Computed values

With HSE06+D3, we obtain for a sheet of HfP2O6F2 (space group P-3m1) (1 layer) an electron affinity χ of 2.4 eV.